Relaxed structures from a DFT study of a Si vacancy near the interface of SiO2 on 4H-SiC(1-100)

They can include metastable forms and reference structures, such as a clean host or a free molecule. Learned potentials proposed many of the starting structures, and made any amorphous part.

A periodic cell (C80H4O69Si111, charge +3, net moment 1 μB), relaxed in r2SCAN:
264
Lattice="12.3112 0 0 0 10.0772 0 -0.1149 0.7693 25.09" pbc="T T T"
Si 7.512 5.16 0.109
C 7.714 7.073 0.133
H 3.007 10.009 0.165
Si 10.729 5.133 0.317
Si 1.533 5.274 0.309
C 10.728 7.026 0.341
C 1.516 7.158 0.267
C 4.463 4.663 0.389
Si 6.12 7.851 0.937
C 5.852 4.585 1.008
Si 12.28 2.644 1.141
Si 6.074 2.66 1.149
C 0.013 4.533 1.147
C 9.082 4.553 1.087
C 6.158 9.711 1.116
C 9.18 9.657 1.148
Si 3.014 2.667 1.158
Si 9.168 2.709 1.194
C 3.186 4.626 1.165
Si 2.923 7.826 1.241
Si 9.183 7.761 1.169
Si 12.249 7.754 1.196
C 3.042 9.648 1.2
C 12.231 9.63 1.182
Si 4.602 0.199 2.035
C 1.502 2.079 2.045
C 4.545 2.076 2.024
C 10.726 2.088 2.048
Si 1.464 0.189 2.062
Si 7.661 0.202 2.069
Si 10.707 0.187 2.079
C 7.619 2.108 2.052
C 6.088 7.133 2.759
Si 6.045 5.232 2.862
Si 9.147 5.219 2.883
Si 12.269 5.197 2.933
C 3.047 7.116 2.925
C 9.182 7.114 2.914
C 12.266 7.097 2.939
Si 3.069 5.222 2.966
Si 1.495 2.703 3.833
Si 4.56 2.702 3.826
Si 7.633 2.718 3.822
Si 10.722 2.707 3.819
C 1.508 4.592 3.812
C 4.575 4.595 3.831
C 7.602 4.608 3.76
C 10.704 4.594 3.783
Si 1.472 7.745 3.843
Si 7.637 7.747 3.766
Si 10.718 7.736 3.827
Si 4.596 7.758 3.786
C 1.486 9.628 3.823
C 4.583 9.637 3.8
C 7.648 9.633 3.817
C 10.719 9.625 3.835
Si 3.034 0.183 4.708
Si 6.116 0.189 4.709
Si 9.185 0.187 4.722
Si 12.256 0.185 4.724
C 3.028 2.078 4.703
C 6.102 2.082 4.69
C 9.18 2.087 4.7
C 12.261 2.083 4.702
C 7.638 7.126 5.548
Si 1.494 5.224 5.612
Si 4.574 5.23 5.605
Si 7.632 5.234 5.565
Si 10.716 5.228 5.577
C 1.498 7.117 5.604
C 4.585 7.125 5.562
C 10.725 7.118 5.592
Si 3.026 2.706 6.482
Si 6.111 2.708 6.466
Si 9.191 2.71 6.483
Si 12.258 2.707 6.482
C 3.034 4.597 6.495
C 6.108 4.595 6.463
C 9.181 4.6 6.459
C 12.25 4.597 6.478
Si 3.045 7.745 6.485
Si 9.184 7.748 6.47
Si 12.257 7.743 6.499
Si 6.12 7.751 6.467
C 3.034 9.632 6.478
C 6.118 9.637 6.474
C 9.194 9.636 6.488
C 12.264 9.63 6.491
C 4.574 2.082 7.328
C 1.478 2.081 7.357
C 7.651 2.084 7.351
C 10.731 2.088 7.387
Si 1.49 10.263 7.379
Si 4.577 10.264 7.358
Si 7.659 10.268 7.369
Si 10.733 10.264 7.392
Si 6.107 5.232 8.234
Si 9.19 5.234 8.249
C 6.132 7.123 8.235
C 9.191 7.125 8.249
Si 3.036 5.228 8.287
Si 12.25 5.228 8.274
C 3.049 7.121 8.267
C 12.259 7.119 8.28
Si 1.474 2.699 9.132
Si 4.574 2.713 9.084
Si 7.649 2.714 9.119
C 1.47 4.59 9.15
C 7.643 4.599 9.095
Si 4.611 7.74 9.143
Si 7.662 7.755 9.145
C 4.588 9.623 9.123
C 7.671 9.642 9.143
Si 10.75 2.711 9.176
C 4.594 4.602 9.168
C 10.708 4.601 9.203
Si 1.5 7.746 9.156
Si 10.714 7.745 9.174
C 1.491 9.631 9.155
C 10.746 9.635 9.172
C 3.038 2.053 9.92
C 6.098 2.081 9.959
C 9.186 2.082 10.019
Si 3.05 10.233 10.015
Si 6.12 10.273 9.998
Si 9.213 10.266 10.047
C -0.029 2.096 10.112
Si -0.032 10.266 10.091
Si 7.617 5.249 10.833
Si 1.471 5.239 10.923
C 1.506 7.128 10.933
C 4.656 7.128 10.93
C 7.669 7.142 10.932
Si 4.619 5.237 10.982
Si 10.729 5.246 11.01
C 10.694 7.138 10.988
Si 3.021 2.707 11.623
Si 6.032 2.696 11.701
Si 9.242 2.66 11.771
C 3.018 4.596 11.75
C 9.072 4.565 11.807
Si 3.099 7.708 11.782
Si -0.04 7.757 11.819
Si 6.167 7.812 11.842
C 3.071 9.577 11.794
C 6.139 9.699 11.772
C 9.225 9.692 11.841
Si -0.016 2.75 11.933
C 6.187 4.566 11.863
C 12.249 4.642 11.939
Si 9.168 7.812 11.878
C -0.025 9.621 11.886
C 4.505 2.102 12.6
C 7.57 2.138 12.649
C 1.603 2.043 12.668
C 10.72 2.079 12.727
Si 1.567 10.21 12.708
Si 4.582 10.287 12.667
Si 7.668 10.312 12.686
Si 10.772 10.275 12.815
O 8.703 4.914 13.148
O 3.277 6.94 13.234
O 12.212 7.098 13.316
Si 7.109 4.499 13.518
Si 2.982 5.35 13.463
O 6.385 7.495 13.466
O 8.963 7.535 13.504
Si 0.068 5.505 13.64
H 10.644 2.482 13.748
O 7.407 2.863 13.847
O 2.112 2.524 13.961
Si 3.753 2.788 14.146
H 4.626 9.828 14.069
O 1.556 5.254 14.197
O 1.74 9.68 14.222
O 7.625 9.714 14.196
O 4.005 4.415 14.321
Si 7.659 8.081 14.357
O 10.834 9.827 14.382
O 11.386 5.071 14.828
O 6.644 5.121 14.879
O 4.227 2.094 15.493
Si 1.781 8.98 15.684
O 2.812 7.718 15.781
O 7.661 7.809 15.945
Si 11.208 9.409 15.92
O 0.251 8.51 15.972
Si 11.376 4.685 16.407
Si 6.143 5.162 16.425
O 11.052 3.101 16.503
O 5.115 6.41 16.49
O 9.966 8.672 16.61
O 2.306 10.1 16.741
O 11.542 0.615 16.824
Si 4.236 2.844 16.936
Si 4.02 7.524 16.864
O 5.539 3.772 16.976
O 3.01 3.885 17.103
O 10.183 5.484 17.123
O 4.648 9.029 17.109
O 0.5 4.935 17.159
O 7.488 5.254 17.258
Si 8.523 8.347 17.26
Si 11.757 2.032 17.495
O 1.002 2.421 17.702
Si 3.607 10.158 17.721
Si 1.586 3.927 17.846
O 4.2 1.575 17.941
Si 8.848 5.539 18.033
O 7.796 9.633 17.985
O 3.323 7.099 18.272
O 8.69 7.144 18.369
O 11.137 2.149 18.979
O 8.951 4.371 19.172
O 3.192 9.612 19.195
O 1.87 4.307 19.4
Si 8.077 10.208 19.506
Si 3.372 8.047 19.583
O 9.655 9.792 19.61
O 7.963 1.784 19.794
O 4.833 7.857 20.244
Si 8.63 3.241 20.319
O 11.744 8.143 20.398
O 2.142 7.628 20.52
O 7.081 9.336 20.518
Si 11.358 2.165 20.578
Si 10.721 9.376 20.744
Si 1.292 4.321 20.899
O 9.976 2.81 21.126
O 0.295 3.063 21.104
O 0.488 5.72 21.121
Si 0.671 7.333 21.093
Si 6.171 8.098 21.094
O 11.581 10.713 21.094
O 6.955 6.681 21.229
O 7.81 4.155 21.43
O 9.695 8.966 21.927
O 2.57 4.149 21.987
Si 7.807 5.624 22.124
O 9.246 6.392 22.37
O 0.703 7.88 22.615
O 5.599 8.347 22.621
Si 9.398 7.873 23.033
O 3.058 8.874 23.301
Si 2.772 4.425 23.552
O 7.244 5.45 23.659
Si 1.467 8.778 23.674
Si 4.616 9.043 23.65
O 0.847 10.294 23.719
O 4.976 10.629 23.668
O 7.658 0.924 23.829
O 10.522 0.859 23.877
O 1.575 5.451 23.897
O 8.027 8.243 23.886
H 10.694 5.463 24.007
O 10.672 8.113 24.025
O 4.227 5.235 24.172
Si 12.01 1.027 24.546
Si 6.2 1.198 24.514
Si 9.092 1.212 24.567
O 2.821 3.169 24.602
O 5.961 2.795 24.725
O -0.069 2.647 24.757
O 9.087 2.832 24.788

A periodic cell (C80H4O69Si111, charge +3, net moment 1 μB), relaxed in r2SCAN:
264
Lattice="12.3112 0 0 0 10.0772 0 -0.1149 0.7693 25.09" pbc="T T T"
Si 7.635 5.147 0.141
C 7.83 7.055 0.136
C 4.645 7.529 0.148
Si 1.546 5.316 0.245
C 1.516 7.204 0.2
H 3.058 10.051 0.17
Si 10.771 5.117 0.302
C 10.746 7.014 0.296
Si 0.02 2.668 1.141
Si 3.077 2.782 1.104
C 0.033 4.559 1.137
C 9.188 4.552 1.127
Si 3.066 7.776 1.131
Si 6.199 7.817 1.095
C 6.215 9.697 1.14
Si 6.138 2.679 1.161
Si 9.216 2.704 1.227
C 6.304 4.51 1.225
Si 0.007 7.796 1.17
Si 9.242 7.816 1.231
C 3.069 9.658 1.196
C 9.229 9.674 1.165
C 12.259 9.66 1.173
C 2.912 4.616 1.286
Si 1.518 0.212 2.043
Si 4.621 0.22 2.023
C 1.56 2.102 2.025
C 4.587 2.112 2.009
Si 7.703 0.212 2.099
Si 10.761 0.213 2.096
C 7.686 2.092 2.094
C 10.782 2.103 2.068
Si 0.003 5.218 2.926
Si 6.148 5.245 2.923
Si 9.21 5.225 2.913
C -0.006 7.12 2.917
C 6.183 7.142 2.864
C 9.234 7.126 2.936
C 3.083 7.16 2.915
Si 3.082 5.278 2.975
Si 1.542 2.726 3.814
Si 4.601 2.73 3.805
Si 7.688 2.727 3.848
Si 10.774 2.723 3.835
C 1.53 4.616 3.85
C 4.618 4.623 3.825
C 7.693 4.616 3.836
C 10.762 4.612 3.809
Si 1.537 7.767 3.825
Si 4.624 7.78 3.795
Si 7.688 7.763 3.835
Si 10.78 7.758 3.844
C 7.701 9.642 3.85
C 10.765 9.642 3.849
C 1.526 9.653 3.818
C 4.627 9.663 3.803
Si -0.004 0.205 4.73
Si 3.073 0.207 4.703
Si 6.15 0.211 4.717
Si 9.234 0.204 4.744
C 0.001 2.101 4.712
C 3.072 2.102 4.701
C 6.142 2.103 4.699
C 9.236 2.099 4.728
Si 1.523 5.246 5.627
Si 4.612 5.249 5.602
Si 7.69 5.247 5.612
Si 10.761 5.243 5.599
C 1.53 7.14 5.604
C 4.62 7.145 5.576
C 7.693 7.138 5.599
C 10.768 7.134 5.607
Si -0.01 2.725 6.49
Si 3.064 2.726 6.478
Si 6.146 2.726 6.472
Si 9.235 2.725 6.504
C -0.024 4.613 6.506
C 3.072 4.616 6.503
C 6.144 4.614 6.481
C 9.234 4.613 6.498
Si -0.01 7.762 6.509
Si 3.077 7.764 6.489
Si 6.152 7.769 6.484
Si 9.231 7.765 6.5
C -0.008 9.648 6.5
C 3.07 9.651 6.48
C 6.154 9.654 6.485
C 9.237 9.65 6.509
C 4.609 2.099 7.337
C 1.52 2.097 7.365
C 7.688 2.101 7.364
C 10.775 2.102 7.405
Si 1.529 10.281 7.385
Si 4.609 10.282 7.365
Si 7.693 10.285 7.38
Si 10.774 10.281 7.405
Si 6.135 5.248 8.249
Si -0.031 5.244 8.292
Si 3.068 5.244 8.292
Si 9.226 5.249 8.277
C -0.022 7.135 8.292
C 3.077 7.137 8.273
C 6.16 7.138 8.251
C 9.227 7.139 8.274
Si 1.507 2.715 9.137
Si 4.604 2.727 9.092
Si 7.678 2.729 9.131
C 7.672 4.613 9.116
C 4.614 9.638 9.132
Si 10.782 2.726 9.189
C 1.504 4.604 9.16
C 4.622 4.616 9.182
C 10.74 4.616 9.228
Si 1.529 7.761 9.164
Si 4.634 7.755 9.152
Si 7.69 7.769 9.156
Si 10.746 7.76 9.191
C 1.522 9.646 9.162
C 10.777 9.65 9.183
C 7.698 9.656 9.152
C 3.07 2.066 9.931
C 6.126 2.093 9.972
C 9.216 2.098 10.033
Si 3.076 10.246 10.027
Si 6.145 10.286 10.007
C 0.004 2.11 10.12
Si -0.002 10.281 10.096
Si 9.238 10.28 10.053
Si 1.496 5.252 10.93
Si 7.634 5.26 10.853
C 1.529 7.141 10.94
C 4.673 7.14 10.939
C 7.689 7.152 10.94
Si 4.638 5.248 10.997
Si 10.751 5.259 11.028
C 10.718 7.151 11.002
Si 3.045 2.721 11.631
Si 6.051 2.705 11.715
Si 9.263 2.67 11.787
C 3.038 4.607 11.765
C 9.088 4.581 11.838
Si 3.115 7.716 11.797
Si -0.016 7.771 11.826
Si 6.182 7.82 11.844
C 3.089 9.588 11.809
C 6.157 9.708 11.78
C 9.241 9.702 11.841
Si 0.005 2.763 11.934
C 6.204 4.575 11.881
C -0.035 4.654 11.941
Si 9.186 7.822 11.884
C -0.005 9.634 11.886
C 4.524 2.111 12.616
C 1.625 2.058 12.67
C 7.593 2.146 12.663
C 10.747 2.088 12.734
Si 1.576 10.225 12.714
Si 4.601 10.295 12.682
Si 7.686 10.316 12.694
Si 10.783 10.281 12.806
O 8.709 4.917 13.176
O 3.286 6.942 13.245
O 12.245 7.115 13.322
Si 7.112 4.5 13.546
Si 2.985 5.355 13.482
O 6.39 7.484 13.461
O 8.971 7.534 13.504
Si 0.075 5.519 13.637
H 10.677 2.482 13.758
O 7.425 2.863 13.862
O 2.119 2.53 13.963
H 4.646 9.834 14.083
Si 3.76 2.789 14.162
O 1.554 5.252 14.212
O 1.716 9.719 14.236
O 7.635 9.706 14.199
O 4.004 4.416 14.341
Si 7.66 8.071 14.352
O 10.805 9.803 14.357
O 11.328 5.088 14.765
O 6.624 5.093 14.911
O 4.202 2.078 15.511
O 2.766 7.741 15.749
Si 1.732 8.995 15.687
O 7.633 7.769 15.929
Si 11.163 9.386 15.897
O 0.209 8.497 15.952
Si 11.262 4.671 16.335
O 10.958 3.081 16.395
Si 6.049 5.166 16.436
O 5.035 6.423 16.448
O 9.925 8.649 16.587
O 11.487 0.605 16.774
O 2.234 10.099 16.772
Si 3.949 7.534 16.852
Si 4.138 2.833 16.955
O 5.415 3.796 17.004
O 10.043 5.432 17.049
O 2.871 3.829 17.069
O 0.38 4.931 17.08
O 4.58 9.032 17.126
Si 8.481 8.33 17.239
O 7.35 5.284 17.326
Si 11.607 2.03 17.444
O 0.829 2.438 17.751
Si 1.448 3.935 17.81
Si 3.534 10.146 17.757
O 7.724 9.625 17.907
O 4.111 1.571 17.969
Si 8.756 5.528 18.026
O 3.217 7.09 18.232
O 8.66 7.14 18.359
O 10.861 2.113 18.869
O 8.861 4.361 19.164
O 3.125 9.578 19.221
O 1.703 4.401 19.333
Si 7.948 10.205 19.437
Si 3.271 7.998 19.574
O 9.519 9.778 19.582
O 7.792 1.779 19.713
O 4.735 7.753 20.209
Si 8.468 3.219 20.282
O 11.628 8.135 20.337
O 6.957 9.308 20.413
Si 11.146 2.131 20.463
O 2.021 7.575 20.483
Si 10.618 9.368 20.681
Si 1.058 4.325 20.807
O 0.03 3.099 20.901
Si 6.07 8.079 21.041
O 11.48 10.706 20.987
O 9.775 2.708 21.096
O 0.295 5.735 21.103
Si 0.545 7.334 21.069
O 6.896 6.689 21.242
O 7.69 4.154 21.409
O 2.234 3.974 21.887
O 9.634 8.98 21.915
Si 7.729 5.612 22.123
O 9.192 6.388 22.333
O 5.546 8.428 22.535
O 0.565 7.927 22.58
Si 9.341 7.86 22.978
O 2.95 9.004 23.045
O 4.226 5.057 23.229
Si 2.726 4.389 23.355
Si 4.489 9.077 23.533
Si 1.428 8.823 23.587
O 7.287 5.449 23.697
O 0.801 10.337 23.668
O 4.97 10.641 23.668
O 7.677 0.91 23.84
O 1.597 5.464 23.849
O 10.524 0.884 23.875
O 8.019 8.264 23.924
H 10.704 5.478 23.979
O 10.563 8.156 24.049
Si 12.014 1.069 24.535
Si 6.201 1.175 24.515
Si 9.099 1.23 24.569
O 2.919 3.272 24.555
O -0.058 2.684 24.75
O 6.026 2.776 24.756
O 9.106 2.845 24.813

A periodic cell (C80H4O69Si111, charge +4), relaxed in r2SCAN:
264
Lattice="12.3112 0 0 0 10.0772 0 -0.1149 0.7693 25.09" pbc="T T T"
Si 7.608 5.179 0.095
C 7.76 7.082 0.126
C 4.582 7.666 0.149
H 3.005 10.054 0.13
C 1.448 7.177 0.185
Si 10.689 5.133 0.314
Si 1.322 5.287 0.271
C 10.711 7.027 0.327
C 2.913 4.573 0.984
Si 6.183 7.81 1.044
Si 6.077 2.649 1.129
Si 12.249 2.642 1.139
Si 2.96 2.691 1.09
C 9.105 4.54 1.139
Si 2.982 7.741 1.098
C 3.034 9.645 1.148
C 6.155 9.708 1.096
C 9.175 9.658 1.148
Si 9.163 2.691 1.211
C 6.386 4.458 1.246
C 12.203 4.529 1.187
Si 9.199 7.774 1.189
Si 12.252 7.766 1.159
C 12.203 9.633 1.165
Si 1.45 0.169 2.027
Si 4.58 0.202 1.994
C 1.483 2.051 2.019
C 4.521 2.098 1.978
Si 7.662 0.184 2.075
Si 10.703 0.186 2.08
C 7.634 2.079 2.083
C 10.713 2.078 2.067
Si 3.088 5.247 2.802
C 6.152 7.129 2.825
Si 6.143 5.241 2.926
Si 9.181 5.22 2.919
Si 12.261 5.202 2.932
C 3.053 7.129 2.864
C 9.2 7.115 2.927
C 12.273 7.101 2.917
C 1.539 4.592 3.747
Si 1.506 2.7 3.788
Si 4.564 2.712 3.776
Si 7.649 2.706 3.842
Si 10.731 2.705 3.826
C 4.585 4.604 3.755
C 7.673 4.593 3.837
C 10.721 4.592 3.817
Si 1.506 7.733 3.797
Si 7.665 7.745 3.805
Si 10.745 7.738 3.823
Si 4.593 7.757 3.751
C 1.496 9.62 3.799
C 4.589 9.642 3.771
C 7.659 9.628 3.829
C 10.727 9.623 3.837
Si 3.04 0.184 4.677
Si 6.113 0.191 4.694
Si 9.199 0.184 4.724
Si 12.275 0.182 4.706
C 3.038 2.082 4.676
C 6.099 2.085 4.679
C 9.197 2.08 4.718
C 12.278 2.082 4.694
C 4.595 7.131 5.54
Si 1.521 5.226 5.559
Si 4.579 5.237 5.554
Si 7.663 5.238 5.607
Si 10.734 5.23 5.589
C 1.513 7.117 5.578
C 7.665 7.126 5.578
C 10.742 7.119 5.594
Si 3.038 2.708 6.452
Si 6.115 2.713 6.452
Si 9.206 2.711 6.489
Si 12.278 2.709 6.465
C 3.05 4.598 6.465
C 6.11 4.601 6.452
C 9.209 4.599 6.489
C 12.279 4.597 6.465
Si -0.031 7.743 6.482
Si 3.055 7.747 6.461
Si 6.127 7.756 6.457
Si 9.206 7.752 6.48
C -0.03 9.631 6.482
C 3.046 9.635 6.46
C 6.126 9.642 6.466
C 9.208 9.637 6.494
C 1.496 2.083 7.346
C 4.581 2.087 7.321
C 7.658 2.09 7.347
Si 4.584 10.269 7.345
C 10.752 2.088 7.386
Si 1.506 10.265 7.364
Si 7.667 10.273 7.362
Si 10.752 10.265 7.384
Si 6.113 5.241 8.222
C 6.143 7.13 8.23
Si -0.035 5.235 8.253
Si 3.051 5.235 8.259
Si 9.208 5.242 8.257
C -0.035 7.121 8.271
C 3.063 7.126 8.252
C 9.209 7.129 8.258
Si 1.491 2.705 9.114
Si 4.583 2.721 9.07
Si 7.658 2.723 9.108
C 1.488 4.592 9.141
C 7.653 4.607 9.097
Si 1.514 7.75 9.145
Si 4.621 7.748 9.133
Si 7.674 7.763 9.14
C 1.506 9.636 9.147
C 4.601 9.631 9.117
C 7.682 9.65 9.141
Si 10.772 2.715 9.162
C 4.604 4.608 9.159
C 10.729 4.602 9.205
Si 10.733 7.748 9.171
C 10.762 9.637 9.169
C 3.05 2.058 9.921
C 6.11 2.089 9.955
C 9.199 2.085 10.014
Si 3.061 10.239 10.011
Si 6.132 10.282 9.996
Si 9.23 10.268 10.045
C -0.012 2.096 10.11
Si -0.016 10.266 10.088
Si 7.629 5.267 10.829
Si 1.487 5.248 10.912
C 1.519 7.133 10.925
C 4.67 7.14 10.924
C 7.681 7.152 10.928
Si 4.628 5.251 10.972
Si 10.755 5.255 10.996
C 10.709 7.138 10.984
Si 3.036 2.725 11.615
Si 6.037 2.714 11.685
C 3.032 4.606 11.747
Si 9.279 2.674 11.75
C 9.072 4.557 11.817
Si 3.108 7.715 11.778
Si -0.025 7.756 11.821
Si 6.18 7.82 11.843
C 3.085 9.588 11.79
C 6.15 9.712 11.773
C 9.24 9.695 11.841
Si -0.001 2.759 11.915
C -0.05 4.641 11.943
C 6.202 4.576 11.863
Si 9.181 7.814 11.88
C -0.014 9.62 11.883
C 4.517 2.113 12.6
C 1.628 2.042 12.682
C 7.569 2.137 12.674
C 10.732 2.072 12.732
Si 1.572 10.205 12.716
Si 4.593 10.296 12.673
Si 7.689 10.31 12.7
Si 10.789 10.27 12.831
O 8.723 4.902 13.156
O 3.292 6.95 13.227
O 12.229 7.099 13.315
Si 7.119 4.518 13.525
Si 2.997 5.364 13.465
O 6.4 7.493 13.46
O 8.975 7.531 13.5
H 10.664 2.488 13.749
Si 0.08 5.509 13.656
O 7.426 2.866 13.836
O 2.123 2.516 13.958
H 4.634 9.84 14.076
Si 3.766 2.801 14.158
O 1.573 5.252 14.193
O 1.746 9.675 14.22
O 7.642 9.707 14.201
O 4.018 4.425 14.315
Si 7.673 8.073 14.366
O 10.853 9.837 14.393
O 11.405 5.078 14.842
O 6.642 5.117 14.884
O 4.238 2.105 15.499
Si 1.788 8.979 15.69
O 2.82 7.72 15.756
O 7.667 7.801 15.946
Si 11.217 9.42 15.944
O 0.257 8.517 15.975
Si 11.396 4.69 16.429
Si 6.148 5.165 16.442
O 11.078 3.104 16.5
O 5.11 6.403 16.491
O 9.962 8.683 16.602
O 2.319 10.108 16.729
O 11.55 0.622 16.849
Si 4.011 7.517 16.861
Si 4.246 2.843 16.957
O 5.553 3.768 16.981
O 3.021 3.883 17.127
O 10.195 5.491 17.129
O 4.646 9.017 17.112
O 0.517 4.938 17.183
O 7.503 5.267 17.251
Si 8.522 8.36 17.263
Si 11.771 2.045 17.515
O 1.018 2.425 17.724
Si 3.611 10.15 17.727
O 4.217 1.562 17.943
Si 1.602 3.931 17.888
Si 8.859 5.553 18.038
O 7.787 9.654 17.958
O 3.269 7.094 18.242
O 8.694 7.159 18.37
O 11.141 2.197 18.989
O 8.951 4.392 19.177
O 3.172 9.603 19.188
O 1.89 4.308 19.438
Si 8.052 10.238 19.483
Si 3.335 8.031 19.564
O 9.63 9.831 19.59
O 7.943 1.812 19.781
O 4.817 7.821 20.172
Si 8.62 3.26 20.318
O 11.711 8.182 20.315
O 2.102 7.621 20.499
O 7.05 9.352 20.473
Si 11.36 2.204 20.593
Si 10.707 9.412 20.709
Si 1.279 4.372 20.932
O 0.404 5.743 21.046
Si 0.61 7.349 21.035
Si 6.126 8.123 21.049
O 11.568 0.663 21.081
O 9.963 2.831 21.132
O 0.296 3.094 21.134
O 6.924 6.718 21.249
O 7.792 4.18 21.422
O 9.693 8.989 21.907
O 2.529 4.322 22.059
Si 7.781 5.646 22.113
O 9.22 6.42 22.367
O 5.512 8.437 22.535
O 0.583 7.889 22.56
Si 9.378 7.903 23.005
O 2.902 9.03 23.04
Si 4.442 9.141 23.475
Si 1.377 8.815 23.581
O 4.925 10.695 23.604
Si 2.579 4.525 23.667
O 7.247 5.463 23.667
O 0.753 10.325 23.669
O 7.634 0.918 23.808
O 10.471 0.869 23.862
O 1.179 5.321 23.91
O 8.01 8.283 23.892
H 10.621 5.46 24.005
O 10.628 8.139 24.034
Si 11.957 1.047 24.528
Si 6.164 1.191 24.466
O 2.767 3.142 24.545
Si 9.053 1.219 24.555
O 5.98 2.793 24.714
O 3.592 5.527 24.742
O 12.17 2.663 24.753
O 9.051 2.837 24.801
